Simulation summary

Task: estimate the GGA-PBEsol result for a tungsten atom occupying a niobium lattice site (W(Nb)) in indium niobate (InNbO₄) (space group P2/c) (1/4 substitution).
Answer: net spin magnetic moment per cell 0.962 μB and maximum spin magnetic moment on a single atom 0.216 μB

Task: estimate the r²SCAN result for a neutral As-on-Al antisite (next to 4 As) in BAl3P2As2 (space group P3m1) (32-atom cell).
Answer: mean outward relaxation of the nearest neighbours around the defect 0.119 Å and maximum host-atom displacement 0.124 Å

Q: What does LDA give for a neutral arsenic monovacancy (V(As)) (next to 2 Ga and 2 In) in InGa₂As₃ (space group Cm) (30 atoms per supercell)?
A: The theoretical largest gap near E_F is 0.411 eV and the theoretical energy of the lowest unoccupied state relative to the highest occupied state is 0.000 eV.

Task: estimate the GGA-PBEsol result for BaCaHfSnO₆ (space group I4̄).
Answer: enthalpy of formation -2.83 eV per atom

Task: estimate the GGA-PBEsol result for Zr₂CN (101̄0) (space group R3̄m) (4.7-Å-thick slab).
Answer: density of states within about 0.2 eV of the Fermi energy 0.561 states/eV per atom

Q: What does GGA-PBE give for the (010) surface of nickel trialuminide (NiAl₃) (space group P2₁/m) (8.6-Å-thick slab) (remark: doubtful)?
A: The density of states within about 0.2 eV of the Fermi energy is 0.349 states/eV per atom.

Q: What does PBE+D3(BJ) give for an atomically thin sheet of CuGaI₄ (space group C2/m) (N = 3 layers)?
A: The mean nearest-neighbour (NN) spacing is 2.771 Å, the vertical distance between the top and bottom atoms is 16.83 Å and the mean interlayer d-spacing is 6.658 Å.

Task: estimate the HSE06@PBE result for the (110) surface of zinc-blende SiGe (space group F-43m) (15.7 Å film, hydrogen-capped).
Answer: theoretical lowest direct bandgap 1.448 eV

In experiments on Pt (Fm-3m), the mean surface energy is 2.28 J/m² (at the melting point).
Q: What does MEAM (force field) give for the (111) surface of platinum (Pt) (space group Fm3̄m) (6.8-Å-thick slab)?
A: The surface energy per unit area is 1.71 J/m².

Task: estimate the GGA-PBE result for Ge₂SiN₄ (010) (space group P2₁/m) (4.6-Å-thick slab).
Answer: surface energy per unit area 2.24 J/m²

Q: What does r2SCAN+D3(BJ) give for an atomically thin sheet of indium monotelluride (InTe) (space group R3m) (N = 2 layers) (remark: doubtful)?
A: The ionisation energy is 5.23 eV.

Q: What does GGA-PBE give for CoNiO2 (space group R-3m)?
A: The density of states within about 0.4 eV of the Fermi energy is 0.639 states/eV per atom, the degree of spin polarisation around E_F is -86.90 % and the maximum spin magnetic moment on a single atom is 2.378 μB.

Task: estimate the PBE+D3 result for a lead atom occupying an aluminum lattice site (Pb(Al)) (site 1 of 3) in LiCu₃Al₄O₈ (space group C2) (1/8 substitution) (remark: doubtful: it includes the strain energy of another functional's geometry).
Answer: substitution energy E_sub 5.40 eV

Q: What does HSE06@PBE give for La substituting for Hf (site 3 of 3) in HfSiC2 (space group P3m1) (1 in 12) (remark: doubtful)?
A: The theoretical largest gap near E_F is 1.103 eV.

Q: What does GGA-PBEsol give for Pb2STe (space group R-3m)?
A: The a is 4.364 Å and the c is 21.42 Å.

Q: What does GGA-PBE give for TiCuAl₄ (space group Cmmm)?
A: The density of states within about 0.4 eV of the Fermi energy is 0.467 states/eV per atom.

Task: estimate the WC result for zincblende cadmium selenide (110) (space group F4̄3m) (6.6-Å-thick slab) (remark: doubtful: it includes the strain energy of another functional's geometry).
Answer: surface energy per unit area 0.42 J/m²

Task: estimate the B3LYP result for orthorhombic lanthanum scandate (100) (8.6-Å-thick slab).
Answer: conduction band minimum below the vacuum level 1.59 eV

Q: What does LDA give for barium disilicide (BaSi₂) (space group Fddd)?
A: The density of states within about 0.4 eV of the Fermi energy is 0.326 states/eV per atom.

Task: estimate the GGA-PBE result for AgFeAs (space group P4/nmm).
Answer: lowest zone-center optical phonon frequency (negative if imaginary) 79.95 cm⁻¹

Q: What does HSE give for NbVO₅ (010) (space group Cm) (3.7-Å-thick slab)?
A: The conduction band minimum below the vacuum level is 4.22 eV.

Q: What does MACE-MPA-0 (machine-learned potential) give for Hf2Ti3CN4 (space group R-3m)?
A: The enthalpy of formation is -1.63 eV per atom.

Q: What does WC give for a (001) film of NaHg (about 8 Å thick, with Pb for the outermost Hg)?
A: The density of states within about 0.2 eV of the Fermi energy is 0.395 states/eV per atom.

Experimentally, SrZrO3 (Pm-3m) has a = 4.154 Å (cubic perovskite) and a density of 5.48 g/cm³ (cubic perovskite, pycnometry).
Task: estimate the GGA-PBE result for cubic SrZrO3 (space group Pm-3m).
Answer: a 4.173 Å, ρ_calc 5.185 g/cm³, mean nearest-neighbour (NN) spacing 2.259 Å and mean Zr–neighbor distance (6 nearest neighbors) 2.086 Å